Calculated properties

| Compound | Symmetry | Case | Functional | Remark | Result |
|---|---|---|---|---|---|
| LaBiAl$_2$O$_6$ (lanthanum bismuth aluminum oxide) | #121 | uniaxial [001] strain of -1.5%, laterally clamped | SevenNet-0 (machine-learned potential) | - | energy relative to the unstrained cell 2.348 meV/atom; uniaxial stress, positive in tension -4.611 GPa |
| Li$_2$W$_2$O$_7$ (lithium ditungstate) | #2 | under biaxial strain of -2% in the (001) plane | r²SCAN | - | energy relative to the unstrained cell 4.369 meV/atom; mean in-plane stress, positive in tension -2.425 GPa |
| MgCd2O3 | P-3m1 | -1% biaxial strain in the (0001) plane | PBEsol | - | energy relative to the unstrained cell 1.882 meV/atom; mean in-plane stress, positive in tension -2.439 GPa |
| alpha-caustic soda | - | -3% strain applied along the [010] axis | PBE | - | energy relative to the unstrained cell 1.025 meV/atom; uniaxial stress, positive in tension -0.696 GPa |
| Cu6Hg3As4S12 | R3 | +1.5% uniaxial strain along [0001] | MACE-MPA-0+D3(BJ) (machine-learned potential) | - | energy relative to the unstrained cell 1.001 meV/atom; uniaxial stress, positive in tension 1.072 GPa |
| TaNbO5 | P21/m | +0.8% biaxial strain in the (001) plane | PET-MAD-S 1.6 (machine-learned potential) | - | energy relative to the unstrained cell 1.324 meV/atom; mean in-plane stress, positive in tension 1.868 GPa |
| HgPbSeTe | #186 | under biaxial strain of +1.6% in the (0001) plane | PET-OMAD-S+D3(BJ) (machine-learned potential) | - | energy relative to the unstrained cell 2.711 meV/atom; mean in-plane stress, positive in tension 0.818 GPa |
| ordered SnS$_{0.25}$Se$_{0.25}$Te$_{0.5}$ | #6 | +1.6% (001) biaxial strain, out-of-plane dimension fixed | MACE-MPA-0 (machine-learned potential) | doubtful: it relaxed to a cell whose proportions differ from the given one's by over 8% | energy relative to the unstrained cell 2.104 meV/atom; mean in-plane stress, positive in tension 0.654 GPa |
| ordered Hf$_{0.5}$Ti$_{0.5}$Si | #26 | uniaxial [100] strain of +2.4%, laterally clamped | CHGNet 0.3.0 (machine-learned potential) | - | energy relative to the unstrained cell 4.807 meV/atom; uniaxial stress, positive in tension 3.950 GPa |
| ordered InP$_{0.5}$As$_{0.5}$ | #122 | +1% strain applied along the [001] axis | PBE | - | energy relative to the unstrained cell 0.372 meV/atom; uniaxial stress, positive in tension 0.493 GPa |
| Ba3RhNbO7 | I4mm | +1.2% biaxial strain in the (100) plane | PBEsol | - | energy relative to the unstrained cell 2.754 meV/atom; mean in-plane stress, positive in tension 2.721 GPa |
| Sb2SeTe2 | R3m | +2% uniaxial strain along [11-20] | PBE+D3(BJ) | - | energy relative to the unstrained cell 1.937 meV/atom; uniaxial stress, positive in tension 1.048 GPa |
| GeN$_4$SiSn | #6 | -1% strain applied along the [100] axis | PET-OMat-S+D3(BJ) (machine-learned potential) | - | energy relative to the unstrained cell 0.420 meV/atom; uniaxial stress, positive in tension -1.080 GPa |
| ordered Zr$_{0.125}$Ti$_{0.875}$N | #12 | under biaxial strain of +1% in the (001) plane | GFN1-xTB (tight binding) | - | energy relative to the unstrained cell 2.764 meV/atom; mean in-plane stress, positive in tension 3.878 GPa |
| Ba$_2$ClCuO$_2$ | #166 | under biaxial strain of +1% in the (0001) plane | PBEsol | - | energy relative to the unstrained cell 1.086 meV/atom; mean in-plane stress, positive in tension 0.812 GPa |
| SiO$_2$ (silicon dioxide) | #180 | under biaxial strain of -3% in the (10$\bar{1}$0) plane | PBEsol | - | energy relative to the unstrained cell 16.75 meV/atom; mean in-plane stress, positive in tension -6.253 GPa |